compound	symmetry	system	functional	remark	result
AlPdZr2	P4/mmm	-	PBEsol	-	elastic constant C33 198.8 GPa; elastic constant C44 84.58 GPa; Poisson's ratio (Hill average) 0.305; longitudinal speed of sound in a polycrystal 5.277 km/s; transverse speed of sound in a polycrystal 2.792 km/s; elastic Debye temperature 353.9 K
ordered Cd0.4Zn0.6S0.4Se0.6	R3m	-	r2SCAN+D4	-	formation energy -0.83 eV/atom
Pt7Ag5	C2/m	-	PBEsol	-	elastic Debye temperature 268.3 K
Sr3Ga8	P-1	neutral Sr vacancy (14-fold site), 44-atom cell	HSE06	-	density of states within about 0.4 eV of the Fermi level 0.328 states/eV per atom
SnAg2SeTe2	Cmc21	-	PET-MAD-S 1.6 (machine-learned potential)	-	lowest optical phonon at the zone centre (negative if imaginary) 21.53 cm⁻¹
NiLaO3	R-3c	vanadium substituting for La, 1 in every 8 substituted	r2SCAN-L	doubtful	density of states within about 0.4 eV of the Fermi level 0.220 states/eV per atom; net spin moment of the cell 9.973 μB; largest spin moment on one atom 1.097 μB
Ga2Au2HfBa	P-6m2	(11-20)-oriented surface, 8.9 Å thick film	r²SCAN	-	surface energy 1.24 J/m2
Fe3Co4Ge2	P-3m1	-	PET-OMat-S (machine-learned potential)	-	bulk modulus 170 GPa
CaMg2P2O8	P-3	(10-11) surface, 3.8 Å film	PBEsol	-	calculated smallest direct gap 4.637 eV
Fe5Pt4Mn	P4/m	-	PBEsol	-	spin polarisation near the Fermi level -33.29 %; largest spin moment on one atom 3.321 μB
MgTa2O6	P42/mnm	Ge substituting for Mg, 1 in 4	r²SCAN	-	substitution energy 5.42 eV
Cr4AuGeC2	P-6m2	Co substituting for Cr (site 2 of 2), 1 in 16	r²SCAN	doubtful: the cells may be in different spin or electronic states, so their differences needn't come from the stated change	lattice constant a 2.976 Å; lattice constant c 12.68 Å; mean distance from the doped site to its 3 nearest neighbours 1.982 Å; change in volume per atom 7.329 %
LuFrS2	P63/mmc	point defect Hf_Lu, 1 in every 8 substituted	r²SCAN	doubtful	net spin moment of the cell 0.333 μB; largest spin moment on one atom 0.111 μB
FeAs4	C2/m	(001)-oriented surface, 4.6 Å thick film	HSE06	doubtful: it includes the strain energy of another functional's geometry	surface energy 0.97 J/m2
TaHf2VC4	R-3m	(11-20)-oriented surface, 4.7 Å thick film	PBEsol	-	work function 3.96 eV
SnTi2N	P63/mmc	-	r2SCAN+SOC	doubtful: it includes the strain energy of another functional's geometry	formation energy -1.17 eV/atom
V2MoAu	P4/mmm	(110) surface, 6.6 Å film	HISS	-	density of states within about 0.2 eV of the Fermi level 0.660 states/eV per atom
ordered Sc0.4Ga0.2Al0.4N	R-3m	point defect In_Ga, 1 in every 4 substituted	r²SCAN	-	substitution energy 1.35 eV
CsRb2CdF5	Immm	-	PBEsol	-	bulk modulus 35 GPa
Pt3ZnPb2	Cmcm	-	SevenNet-l3i5 (machine-learned potential)	doubtful: it relaxed to a cell whose proportions differ from the given one's by over 8%	bulk modulus 94 GPa
CoV3	Pm-3n	point defect As_V, 1 in every 24 substituted	HSE06	-	substitution energy -0.33 eV
Al3ZnRu2	P4/mmm	-	r²SCAN	-	lattice constant a 3.107 Å; lattice constant c 8.501 Å
WYN3	Cmcm	point defect W_i^0, 30-atom simulation cell, with respect to the elemental phases	optB88-vdW	doubtful: it includes the strain energy of another functional's geometry	formation energy 4.66 eV
Ti3Se4	P63/m	point defect Re_Ti, 1 in every 12 substituted	HSE12	-	density of states within about 0.4 eV of the Fermi level 0.337 states/eV per atom